Computed values

* orthorhombic ordered Hf0.5Ti0.5Al in Cmmm: rMS-RPBEl electronic density of states near the Fermi level (within about 0.4 eV) 0.783 states/eV per atom